Simulation summary

substitutional fluorine impurity (F_O) in amorphous In₂O₃, O site, pre-defect bonds to In of 2.04/2.05/2.10 Å, EF = EC, vs. ½F₂ and ½O₂
functional: DD-PBE0
remark: a learned potential made the glass; not checked against measurements; one site in one model; may include the glass's own relaxation
E^f (q = +1): -1.02 eV

CCCCC surface species on a CoSi₂(111) slab with silicon termination
functional: optB88-vdW//rev-vdW-DF2
remark: the same calculation in rev-vdW-DF2 missed its lab check; the surface itself rearranges
formation energy (reference species: CH₄(g), H₂(g)): 9.63 eV

N₂ as a molecular interstitial in an amorphous oxide with cation composition In:Zn = 2:1, at a void-edge site hosting molecular N₂ at q = 0, neither N coordinated to a metal, EF = EC, N₂ gas reference
functional: DFT-HSE06
remark: a learned potential made the glass; not checked against measurements; without dispersion; one site in one model; includes a lasting rearrangement of the glass
E^f (q = 0): 1.88 eV

MoO2NBr adsorbed on Mo/N-terminated β-Mo2N(001)
functional: r2SCAN+rVV10//rev-vdW-DF2
remark: the same calculation in rev-vdW-DF2 missed its lab check
formation energy referenced to solid Mo and gas-phase HBr, NH₃, H₂O and H₂: -4.20 eV

one N atom replacing one O atom in amorphous In-Ga-Zn oxide (In:Ga:Zn atomic ratio 1:4:1), O site, pre-defect bonds to Ga of 1.88/1.89/2.00 Å, EF = EC, vs. ½N₂ and ½O₂
functional: HSE06 (relaxed in HSE06)
remark: a learned potential made the glass; not checked against measurements, and a related check on crystals missed; one site in one model; may include the glass's own relaxation
E^f (q = 0): 4.98 eV
E^f (q = -1): 3.33 eV

atomic Ti adsorbed on Si/Ti-terminated Ti5Si3(0001)
functional: rev-vdW-DF2
remark: this method missed its lab check
formation energy, Ti(s) reference: 0.00 eV

OH on CH/Ir(111) at a precoverage of 7.8 CH/nm², 1.03 nm² of surface per periodic cell
functional: r2SCAN+rVV10//rev-vdW-DF2
remark: the same calculation in rev-vdW-DF2 missed its lab check on clean surfaces
formation energy (reference species: H₂O(g), H₂(g)): 0.14 eV
adsorption energy penalty vs. the clean surface (positive = weaker binding): 0.04 eV

RhCp adsorbed on Rh(111) precovered with 7.9 CO per nm², 1.01 nm² of surface per periodic cell
functional: optB88-vdW//rev-vdW-DF2
remark: the same calculation in rev-vdW-DF2 missed its lab check on clean surfaces
formation energy (reference species: Rh(s), CH₄(g), H₂(g)): 4.70 eV
adsorption energy penalty vs. the clean surface (positive = weaker binding): -0.33 eV

V_N near the Si₃N₄/GaN interface on the polar faces of GaN, 4.0 Å from the N-face GaN (0001̄) interface (interface 2) into the amorphous Si₃N₄, bonded to 3 Si, EF at the GaN VBM, N₂-molecule reservoir
functional: DFT-r2SCAN
remark: one site in one model; not converged with the cell's size; not checked against measurements
defect formation energy E_f for q = +3: -2.57 eV

Si-terminated HfSi(210) (lattice constants b < c < a) with adsorbed HfCl
functional: rev-vdW-DF2
remark: this method missed its lab check
formation energy (reference species: Hf(s), HCl(g), H₂(g)): -1.27 eV

Pt(CH₂)(CH₃)/PtSi(011), Si-terminated, axes b < a < c
functional: RPBE//rev-vdW-DF2
remark: the same calculation in rev-vdW-DF2 missed its lab check
formation energy (reference species: Pt(s), CH₄(g), H₂(g)): 1.69 eV

Ni(CH3N(CH3)CH2CHN(CH3)CH3)Cl2 adsorbed on Ni-terminated δ-Ni2Si(100) (axes b < a < c)
functional: optB88-vdW//rev-vdW-DF2
remark: the same calculation in rev-vdW-DF2 missed its lab check; some starts fell apart, so it may be short-lived
formation energy referenced to solid Ni and gas-phase CH₄, NH₃, HCl and H₂: 1.71 eV

missing O atom near the interface of amorphous Al₂O₃ with amorphous SiO₂, 4.4 Å into the amorphous Al₂O₃ from interface 1, site bonded to 3 Al, EF at the VBM of amorphous Al₂O₃, vs. O₂ molecules
functional: HISS
remark: one site in one model; not converged with the cell's size; a lower structure may be missing; not checked against measurements
defect formation energy E_f for q = +2: -2.29 eV

atomic O adsorbed on N/Ti-terminated TiN(100)
functional: rev-vdW-DF2
remark: this method missed its lab check
formation energy (reference species: H₂O(g), H₂(g)): -0.61 eV

Al(CH₃)₂Cl₂/RhAl(110) with mixed Al/Rh termination
functional: RPBE//rev-vdW-DF2
remark: the same calculation in rev-vdW-DF2 missed its lab check
formation energy ΔEf with respect to solid aluminum and gaseous CH₄, HCl and H₂: -0.92 eV

CH₃CH₂CH₂CH₂ adsorbed on the Si-terminated (101̄1) surface of hexagonal MoSi₂
functional: rev-vdW-DF2
remark: this method missed its lab check
formation energy (reference species: CH₄(g), H₂(g)): 1.70 eV

CH₃CHC on the Al-terminated (001) surface of θ-phase CuAl₂
functional: rev-vdW-DF2
remark: this method missed its lab check
formation energy (reference species: CH₄(g), H₂(g)): 2.75 eV

CCHCHCHCC/Mo(321)
functional: RPBE//rev-vdW-DF2
remark: the same calculation in rev-vdW-DF2 missed its lab check
formation energy (reference species: CH₄(g), H₂(g)): 6.56 eV

interstitial O₂ in a-InGaZnO with In:Ga:Zn = 3:1:2, at a site beside a void where it rests at charge 0 as a triplet O2 molecule, with O bonded to Zn at 2.48 Å, and O bonded to In at 2.46 Å, Fermi level at the conduction band minimum, against O2 gas
functional: DFT-r2SCAN
remark: a learned potential made the glass; not checked against measurements, and a related check on crystals missed; without dispersion; one site in one model
E^f (q = 0): 1.30 eV
E^f (q = -1): 0.76 eV
E^f (q = -2): 0.44 eV

nitrogen substituting for oxygen in amorphous InGaZnO₄ with a low density of 5.53 g/cm³, O site originally coordinated by Zn (1.96 Å) and two In (2.05, 2.07 Å), EF at the CBM, referenced to ½N₂ and ½O₂
functional: DFT-HSE06
remark: a learned potential made the glass; not checked against measurements, and a related check on crystals missed; one site in one model; includes a lasting rearrangement of the glass
E^f (q = +1): 5.93 eV

CH₃CH₂CHC surface species on an Al₃Ti(110) slab with aluminum termination
functional: RPBE//rev-vdW-DF2
remark: the same calculation in rev-vdW-DF2 missed its lab check
formation energy (reference species: CH₄(g), H₂(g)): 4.64 eV

CH3C(CH3)NC adsorbed on Ni/Si-terminated NiSi(111) precovered with 13.0 Si per nm², 1.16 nm² cell
functional: optB88-vdW//rev-vdW-DF2
remark: the same calculation in rev-vdW-DF2 missed its lab check on clean surfaces
formation energy referenced to gas-phase CH₄, NH₃ and H₂: 4.21 eV
adsorption energy penalty vs. the clean surface (positive = weaker binding): 0.63 eV

Cl on O's site in amorphous In-Ga-Zn oxide (In:Ga:Zn = 2:2:1), at an O site originally bonded to In at 2.12 Å, Zn at 2.13 Å, In at 2.19 Å, In at 2.25 Å, Fermi level at the conduction band minimum, against ½Cl2 and ½O2
functional: HSE06 (relaxed in HSE06)
remark: a learned potential made the glass; not checked against measurements; one site in one model; includes a lasting rearrangement of the glass
E^f (q = -1): 3.43 eV

substitutional fluorine impurity (F_O) in amorphous Ga₂O₃, O site, pre-defect bonds to Ga of 1.82/1.87/2.16 Å, EF = EC, vs. ½F₂ and ½O₂
functional: HSE06 (relaxed in HSE06)
remark: a learned potential made the glass; not checked against measurements; one site in one model
E^f (q = +1): 0.02 eV
E^f (q = -1): -0.02 eV

TaI surface species on an Al₃Ta(110) slab with aluminum termination
functional: rev-vdW-DF2
remark: this method missed its lab check
formation energy (reference species: Ta(s), HI(g), H₂(g)): -0.24 eV

Cl on O's site in amorphous In-Zn oxide (In:Zn = 5:1), mean over sites, Fermi level at the conduction band minimum, against ½Cl2 and ½O2
functional: DFT-HSE06
remark: a learned potential made the glass; not checked against measurements; some sites trap no further electrons
E^f (q = +1): 0.85 eV

N on O's site in amorphous In-Ga oxide (In:Ga = 1:5), at an O site originally bonded to Ga at 1.87 Å, Ga at 1.89 Å, In at 2.13 Å, Fermi level at the conduction band minimum, against ½N2 and ½O2
functional: HISS
remark: a learned potential made the glass; not checked against measurements, and a related check on crystals missed; a single hole may be bound too weakly; one site in one model
E^f (q = 0): 4.65 eV

CHCHCHCHCH on the Si-terminated C49-TiSi₂(021) surface (a < c < b)
functional: RPBE//rev-vdW-DF2
remark: the same calculation in rev-vdW-DF2 missed its lab check
formation energy (reference species: CH₄(g), H₂(g)): 6.94 eV

SiH/Ru(0001)
functional: RPBE//rev-vdW-DF2
remark: the same calculation in rev-vdW-DF2 missed its lab check
formation energy (reference species: SiH₄(g), H₂(g)): -1.22 eV

Al(CH₃)I adsorbed on the Al-terminated (110) surface of γ-TiAl
functional: r2SCAN+rVV10//rev-vdW-DF2
remark: the same calculation in rev-vdW-DF2 missed its lab check; the slab's lower magnetic state isn't used
formation energy ΔEf with respect to solid aluminum and gaseous CH₄, HI and H₂: -1.83 eV

cyclo[CH₂CH₂CH₂CH₂CH]* on Al-terminated RuAl(100)
functional: RPBE//rev-vdW-DF2
remark: the same calculation in rev-vdW-DF2 missed its lab check
formation energy (reference species: CH₄(g), H₂(g)): 4.60 eV

N-vacancy defect near the interface between Si₄O₅N₂ and Si(001), in a-Si₄O₅N₂ 2.1 Å from interface 1, at a site bound to 3 Si, Fermi energy at the Si valence-band edge, against the isolated N₂ molecule
functional: HISS
remark: one site in one model; the defect moves or rebonds away from this site; not converged with the cell's size; not checked against measurements
defect formation energy E_f for q = 0: 4.01 eV